DFT results

* trigonal Al₃Ni₂Ru in P3̄m1: mBEEF (remark: doubtful: it includes the strain energy of another functional's geometry) energy of formation -0.79 eV/atom
* orthorhombic BaHfS₄Sr in Cmcm: r²SCAN energy of formation -2.19 eV/atom
* GeS2 in Fd-3m: r²SCAN energy of formation -0.25 eV/atom; vs observed: GeS2 (phase not stated): formation enthalpy = -125.4 kJ/mol, or -0.4332 eV/atom (298 K)
* orthorhombic CoReSe₄ in Cmmm: r²SCAN energy of formation -0.05 eV/atom
* trigonal Cl₆Mg₂Pb in P3̄1m: GGA-PBEsol energy of formation -1.66 eV/atom
* tetragonal Al₂Cu₂Ni in I4/mmm: r²SCAN energy of formation -0.41 eV/atom
* tetragonal BaPbTe₂ in P4/mmm: r²SCAN energy of formation -1.26 eV/atom
* rhombohedral As₃Ga₇P₂Sb₂ in R3m: PET-MAD-S 1.6+D3(BJ) (machine-learned potential) energy of formation -0.35 eV/atom
* triclinic C₁₀H₆S₂ in P1̄: r2SCAN+D3(BJ) energy of formation -0.01 eV/atom
* tetragonal HfO₆TaV in P4₂nm: GGA-PBEsol energy of formation -2.98 eV/atom
* tetragonal Ir₂PtZr in P4/mmm: LAK energy of formation -0.91 eV/atom
* trigonal Co₂NiSi₅Zr in P3m1: OFR2 (remark: doubtful: it includes the strain energy of another functional's geometry) energy of formation -0.48 eV/atom
* Mg2Sc2Pd3Pt9 in I4/mmm: r2SCAN+SOC (remark: doubtful: it includes the strain energy of another functional's geometry) energy of formation -0.80 eV/atom
* Zr4Cr3C2N5 in R3m: GGA-PBEsol energy of formation -1.06 eV/atom
* monoclinic C₂ClFLa₂P₄ in Pm: r²SCAN energy of formation -0.98 eV/atom
* trigonal As₂CoRh in P3̄m1: r²SCAN energy of formation -0.32 eV/atom
* rhombohedral BSbSe in R3̄m: MS-B86bl (remark: doubtful: it includes the strain energy of another functional's geometry) energy of formation 0.48 eV/atom
* orthorhombic B₆LuMn₂ in Immm: SevenNet-l3i5 (machine-learned potential) energy of formation -0.58 eV/atom
* Nb4CN3 in Cmmm: PET-MAD-S 1.6 (machine-learned potential) energy of formation -1.08 eV/atom
* MnAlGe in I4mm: vdW-DF2 energy of formation 0.06 eV/atom
* tetragonal Cu₂FeGa₃ in P4/mmm: GGA-PBEsol energy of formation -0.08 eV/atom
* rhombohedral MgPb₂Sn₂Te₅ in R3m: PET-OMAD-S (machine-learned potential) energy of formation -0.42 eV/atom
* monoclinic Ni₄Ru₂Si₁₀VW in C2: GGA-PBEsol energy of formation -0.37 eV/atom
* Ni2CuIn in P4/mmm: HSE (remark: doubtful: it includes the strain energy of another functional's geometry) energy of formation -0.09 eV/atom